Q: What does PET-MAD-S 1.6 (machine-learned potential) give for a neutral vacant Sb site (site 4 of 7) in monoclinic Ga4Al3Sb7 in Cm (42-atom supercell, referenced to the pure elements)?
A: The defect formation energy is 3.4 eV.

Task: estimate the DFT-PBE result for a neutral As-on-In antisite (next to 4 Sb) in trigonal In2AlSb2As in P3m1 (24-atom supercell, referenced to the pure elements) (remark: doubtful: it includes the strain energy of another functional's geometry).
Answer: defect formation energy 1.0 eV

Task: estimate the MACE-MPA-0 (machine-learned potential) result for a neutral In vacancy (site 2 of 3) in In3AlAs4 in R3m (32-atom cell, from the pure elements).
Answer: defect formation energy 2.0 eV

Q: What does DFT-PBEsol give for a neutral vacant O site (next to 4 Mg and 2 Zn) in monoclinic Mg5ZnO6 in C2/m (24-atom supercell, referenced to the pure elements)?
A: The defect formation energy is 5.6 eV.

Task: estimate the DFT-PBEsol result for a neutral Pt vacancy in orthorhombic PtSi in Pnma (32-atom cell, Si-rich) (remark: doubtful: it includes the strain energy of another functional's geometry).
Answer: defect formation energy 0.6 eV

Task: estimate the PBE+D3(BJ) result for a neutral vacant In site in tetragonal ordered InP0.5As0.5 in P-4m2 (32-atom supercell, referenced to the pure elements) (remark: doubtful: it includes the strain energy of another functional's geometry).
Answer: defect formation energy 3.1 eV

Task: estimate the DFT (LDA) result for a neutral vacant Ga site (site 1 of 5) in trigonal Ga5AlP6 in P3m1 (48-atom supercell, referenced to the pure elements) (remark: doubtful: it includes the strain energy of another functional's geometry).
Answer: defect formation energy 4.3 eV

Q: What does r2SCAN+D3(BJ) give for a neutral vacant Sb site (site 3 of 5) in triclinic BiSb5S4Te5 in P1 (30-atom supercell, referenced to the pure elements)?
A: The defect formation energy is 1.9 eV.

Q: What does DFT-PBE give for a neutral vacant In site in cubic ordered InSb0.25P0.75 in P-43m (32-atom supercell, referenced to the pure elements) (remark: doubtful: it includes the strain energy of another functional's geometry)?
A: The defect formation energy is 1.9 eV.

Q: What does DFT-PBE give for a neutral vacant N site in cubic Na5C3N6 in Im-3m (28-atom supercell, referenced to the pure elements)?
A: The defect formation energy is -0.5 eV.

Task: estimate the WC result for a neutral vacant Te site in a sheet of ordered PtS0.5Te0.5 (36-atom supercell, referenced to the pure elements) (remark: doubtful: it includes the strain energy of another functional's geometry).
Answer: defect formation energy 1.0 eV

Task: estimate the SCAN result for a neutral Sc-on-Al antisite (5-fold site) in trigonal ScAl3O6 in P-3m1 (40-atom supercell, referenced to the pure elements) (remark: doubtful: it includes the strain energy of another functional's geometry).
Answer: defect formation energy 0.0 eV

Q: What does DFT-PBEsol give for a neutral vacant Pb site in cubic PbGe in F-43m (in the germanium-rich limit, using a cell of 32 atoms)?
A: The defect formation energy is 2.1 eV.

Task: estimate the PET-OMat-S (machine-learned potential) result for a neutral vacant Ti site (site 1 of 2) in trigonal LiTi3S6 in P-3m1 (30-atom supercell, referenced to the pure elements) (remark: doubtful: it includes the strain energy of another functional's geometry).
Answer: defect formation energy 7.2 eV

Q: What does rev-vdW-DF2 give for the neutral B self-interstitial in hexagonal boron monophosphide in P-6m2 (in the phosphorus-rich limit, using a cell of 36 atoms)?
A: The defect formation energy is 2.3 eV.

Task: estimate the PET-MAD-S 1.6 (machine-learned potential) result for a neutral Hf vacancy (site 2 of 2) in Hf2ZrCN2 in Imm2 (under -1% of biaxial strain in the (001) plane (on the ordered crystal's own axes), 30-atom cell, from the pure elements).
Answer: defect formation energy 3.8 eV